Computed values

Formula; Symmetry; Functional; Result; lab value
La₂SiAs; Cmcm; r²SCAN+rVV10; mean imaginary part of the interband dielectric function from 800 to 2500 nm 14; -
Pd5SnAs; P4/mmm; r²SCAN; "volume-normalized absorption cross section of a small nanosphere in water (400–700 nm) 18 μm²/μm³; volume-normalized absorption cross section of a small nanosphere in water (700–1350 nm) 4.8 μm²/μm³"; -
Y3Mg8; R-3m; r²SCAN; mean imaginary part of the interband dielectric function from 800 to 2500 nm 35; -
C₃₆H₃₀Cl₆Te₃; R3̄; r²SCAN+rVV10; "calculated direct gap E_g^dir 3.37 eV; calculated band gap including spin-orbit coupling 2.98 eV"; -
Ca₂Rh₂O₇; Fd3̄m; r²SCAN; "optical dielectric constant (real part, 633 nm) 1.3; dielectric loss factor ε″ at 633 nm wavelength 2.7"; -
DyLuCu₂O₂Se₂; P4mm; r²SCAN; "nearest-neighbour Lu–O distance 2.19 angstrom; nearest-neighbour Dy–O distance 2.23 angstrom; nearest-neighbour Cu–Se distance 2.50 angstrom"; -
Tl₂WCl₆; I4/mmm; GW (G0W0 from HSE06); "calculated direct gap E_g^dir 2.18 eV; QP renormalization factor Z_VBM 0.79; Z_CBM 0.79"; -
stannite Cu2ZnSiS4; I-42m; r²SCAN; effective mass of electrons 0.26 m0; -
Mg₃Au₄Zn; P4/mmm; r²SCAN; "n(Au 5d) per atom summed over filled states 9.8; E_F-referenced center of mass of the occupied Au 5d partial DOS -5.09 eV; n(Zn 3d) per atom summed over filled states 10; E_F-referenced center of mass of the occupied Zn 3d partial DOS -7.90 eV"; -
Mg₄Pd₃Au₂; C2/m; r²SCAN; "interband ε_2 at 3 eV 8.0; interband ε_2 at 5 eV 4.1"; -
Fr₅TlCl₆; C2/m; r²SCAN+rVV10; "n(Tl 6s) per atom summed over filled states 2.0; VBM-referenced center of mass of the occupied Tl 6s partial DOS -2.87 eV; n(Tl 6p) per atom summed over filled states 0.7; n(Cl 3p) per atom summed over filled states 5.7; VBM-referenced center of mass of the occupied Cl 3p partial DOS -0.97 eV"; -
InAlF6; R-3; r²SCAN; r2SCAN band gap without spin-orbit coupling 6.28 eV; -
Sr2Ag2Al3; C2/m; r²SCAN; "strontium electric field gradient (V_zz) 6.78 ×10²¹ V/m²; asymmetry parameter η of the Sr EFG tensor 0.91; absolute value of eQV_zz/h at the strontium nucleus 50.0 MHz; highest-frequency Sr NQR line 7.74 MHz; silver electric field gradient (V_zz) 7.06 ×10²¹ V/m²; asymmetry parameter η of the Ag EFG tensor 0.27"; -
Zr₆C₂ON₃; C2/m; r²SCAN; "avg. Bader charge (Zr) 1.96 e; avg. Bader charge (C) -2.22 e; avg. Bader charge (O) -1.50 e; avg. Bader charge (N) -1.94 e"; -
C14H10Cl2Cu2N4; P21/c; r²SCAN+rVV10 shifted to the HSE06 gap; "long-wavelength refractive index 2.24; electronic dielectric constant 5.03; refractive index at a wavelength of 589 nm 2.22; birefringence Δn at long wavelengths 0.741; refractive-index anisotropy at 589 nm 0.436; energy at which direct absorption first reaches 1 per micrometre 1.75 eV"; -
V₇Sb₃O₂₄; P1; r²SCAN+U; "conduction-band density-of-states effective mass 5.3 m0; 300 K effective density of conduction-band states N_C 3.1e+20 per cm³; energy distance to the next-lowest conduction band with the same spin orientation 0.12 eV; E_CBM(opposite spin) − E_CBM 0.14 eV; m_h 36 m0; m_h* (DOS) 11 m0"; -
SrLaCrSnO6; Pc; HSE06; largest magnitude of the magnetisation integrated over one Cr-centred atomic sphere 2.45 μB; -
ErRh3Si2; P6/mmm; r²SCAN; "nearest-neighbour Rh–Si distance 2.41 angstrom; nearest-neighbour Er–Si distance 3.16 angstrom"; -
Hf2RuGa2; P4/mbm; r²SCAN; volume per atom 17.0 A^3/atom; -
Mn3C; Cmcm; r²SCAN; E_f 0.06 eV atom⁻¹; Mn3C (Pnma): formation enthalpy -3.6 kcal/mol, or -0.039 eV/atom (298 K)
SrPdO₂; Cmme; r²SCAN; "hyperbolic bandwidth 0.44 eV; mean imaginary part of the interband dielectric function from 800 to 2500 nm 8.3"; -
MgV₂Ir₃; P4/mmm; r²SCAN; largest sphere-integrated spin magnetic moment 0.81 μB; -
C14H15NO5; P1; HSE06; calculated electronic band gap 3.67 eV; -
ScNbS₄; C2/m; r²SCAN+rVV10; "R(450 nm) 33 %; R(550 nm) 39 %; R(633 nm) 42 %; R(650 nm) 42 %"; -